r2SCAN predicts that Tm2CaS4 (Pnma, No. 62) (300 K) has a frequency below which heat is carried in 100 nm grains (50%) of 60 cm-1 and a frequency below which heat is carried in 100 nm grains (90%) of 148 cm-1.
r2SCAN gives Rh2LaO6 (P-31m, No. 162) (300 K) a frequency below which heat is carried in 100 nm grains (50%) of 85 cm-1 and a frequency below which heat is carried in 100 nm grains (90%) of 288 cm-1.
r2SCAN gives stillwellite-type BaBPO5 (600 K) a frequency below which heat is carried in 100 nm grains (50%) of 102 cm-1 and a frequency below which heat is carried in 100 nm grains (90%) of 690 cm-1.
r2SCAN predicts that La2N2S (C2/c, No. 15) (300 K) has a frequency below which heat is carried in 100 nm grains (50%) of 68 cm-1 and a frequency below which heat is carried in 100 nm grains (90%) of 296 cm-1.
r2SCAN predicts that Sn2PdSr2O8 (C2/m, No. 12) (300 K) has a frequency below which heat is carried in 100 nm grains (50%) of 74 cm-1 and a frequency below which heat is carried in 100 nm grains (90%) of 188 cm-1.
r2SCAN predicts that B6P (R-3m, No. 166) (300 K) has a frequency below which heat is carried in 100 nm grains (50%) of 266 cm-1 and a frequency below which heat is carried in 100 nm grains (90%) of 449 cm-1.
r2SCAN gives Y5Ge4 (Cmce, No. 64) (600 K) a frequency below which heat is carried in 100 nm grains (50%) of 55 cm-1 and a frequency below which heat is carried in 100 nm grains (90%) of 136 cm-1.
r2SCAN gives AlBiBa2O6 (Fm-3m, No. 225) (300 K) a frequency below which heat is carried in 100 nm grains (50%) of 93 cm-1 and a frequency below which heat is carried in 100 nm grains (90%) of 293 cm-1.
r2SCAN+rVV10 predicts that PrOI (P4/nmm, No. 129) (600 K) has a frequency below which heat is carried in 100 nm grains (50%) of 67 cm-1 and a frequency below which heat is carried in 100 nm grains (90%) of 389 cm-1.
r2SCAN predicts that TiZrCa2O6 (P21/c, No. 14) (600 K) has a frequency below which heat is carried in 100 nm grains (50%) of 98 cm-1 and a frequency below which heat is carried in 100 nm grains (90%) of 318 cm-1.
r2SCAN+rVV10 predicts that GaCdSbS (R3m, No. 160) (300 K) has a frequency below which heat is carried in 100 nm grains (50%) of 53 cm-1 and a frequency below which heat is carried in 100 nm grains (90%) of 103 cm-1.
r2SCAN+rVV10 gives ZnHgSeS (R3m, No. 160) (300 K) a frequency below which heat is carried in 100 nm grains (50%) of 68 cm-1 and a frequency below which heat is carried in 100 nm grains (90%) of 114 cm-1.
r2SCAN gives In5AgO8 (F-43m, No. 216) (300 K) a frequency below which heat is carried in 100 nm grains (50%) of 104 cm-1 and a frequency below which heat is carried in 100 nm grains (90%) of 259 cm-1.
r2SCAN gives MgB2O4 (Pbcn, No. 60) (300 K) a frequency below which heat is carried in 100 nm grains (50%) of 161 cm-1 and a frequency below which heat is carried in 100 nm grains (90%) of 634 cm-1.
r2SCAN+U+rVV10 predicts that W3CsCl9 (P-3, No. 147) (300 K) has a frequency below which heat is carried in 100 nm grains (50%) of 22 cm-1 and a frequency below which heat is carried in 100 nm grains (90%) of 62 cm-1.
r2SCAN gives chalcopyrite AlGaN2 (600 K) a frequency below which heat is carried in 100 nm grains (50%) of 138 cm-1 and a frequency below which heat is carried in 100 nm grains (90%) of 329 cm-1.